{"formula": "NiSi2", "sg": "Fm-3m", "case": "Ti in an interstitial position (Ti_i)", "xc": "RPBE", "remark": "not checked against measurements; the real crystal may never be dilute in its defects", "E_f − E_f,min for Ti sites, Ni-rich limit bounded by zero native defect formation energy [eV]": 0.09, "E_f − E_f,min for Ti sites, Si-rich limit bounded by zero native defect formation energy [eV]": 0.00, "formation energy relative to the most stable Ti site, at the midpoint of the chemical potential range [eV]": 0.00}
{"formula": "CCCCC* → CCCC* + C* on Al/Ni-terminated NiAl(110)", "xc": "r2SCAN+rVV10//rev-vdW-DF2", "remark": "not checked against measurements", "energy change of the surface reaction, each species adsorbed on its own [eV]": 0.33}
{"formula": "α-cristobalite SiO2(101) with 4.9 single silanols per nm²", "case": "etch step (*O)3SiF + COF2(g) → (*O)2SiF2 + *OCOF (COF2 breaking the Si-O back bond), 1.63 nm² cell", "xc": "rev-vdW-DF2//r2SCAN+rVV10", "remark": "r2SCAN+rVV10 missed its lab check on barriers", "ΔE‡ relative to the adsorbed reactants [eV]": 1.83, "barrier height relative to the separated reactants [eV]": 1.42, "reverse activation barrier [eV]": 1.23}
{"formula": "bare Ru(0001)", "case": "tricarbonyl(trimethylenemethane)ruthenium adsorbed on a full inhibitor layer of methanesulfonic acid (bound by MeSO3H → CH3SO3* + ½ H2; 5.7 per nm²), 1.57 nm² cell, gas at 10 Pa", "xc": "transition-state theory on rev-vdW-DF2//r2SCAN+rVV10", "remark": "not checked against measurements; with estimated vibrations", "log10 of the equilibrium fractional coverage by the intact molecule at 250 °C, ignoring reactions": -11.3}
{"formula": "amorphous indium gallium oxide with an atomic In:Ga ratio of 3:1", "case": "In atom (bonded to 5 O; to 6 O without the defect; 2.56 Å from the defect) at interstitial H (charge -1; as a hydroxyl; nearest metals In at 2.6 Å, In at 2.6 Å, In at 2.6 Å, In at 2.8 Å and In at 3.1 Å)", "xc": "DFT (r2SCAN)", "remark": "such values missed their lab check, which had only other elements; a learned potential made the glass; it may ionize in a larger cell; metals trap two of the electrons, and in HSE06 such forms are almost never as stable as charge +1; includes a lasting rearrangement of the glass", "¹¹⁵In NQCC (C_Q) [MHz]": -221, "asymmetry parameter of the nuclear quadrupole interaction": 0.54}
{"formula": "Mo", "sg": "Im-3m", "case": "lead on a molybdenum site at a coherent twin boundary (CTB) on (112)", "xc": "RPBE on r2SCAN geometries", "remark": "not checked against measurements", "segregation energy at the site closest to the fault plane (negative = bound) [eV]": -0.334, "segregation energy at the lowest-energy site near the fault (negative = bound) [eV]": -0.334}
{"formula": "Au_5 on single-layer WS2", "case": "unreacted with the surface", "xc": "DFT-PBEsol", "remark": "the same calculation in r2SCAN+rVV10 missed its lab check; the program warned about an electronic state; the flat form isn't level", "energy of the heaped or upright form less the flat-lying form [eV]": -0.36}
{"formula": "the reaction Pt(CH3C(O)CHC(CH2)O)(acac)* → Pt(acac)* + CH3C(O)CHC(CH2)O* on Si-terminated PtSi(011) (axes b < a < c)", "case": "acac: acetylacetonate", "xc": "r2SCAN+rVV10//rev-vdW-DF2", "remark": "this method puts whole depositions too far uphill", "energy change of the surface reaction, each species adsorbed on its own [eV]": -1.36}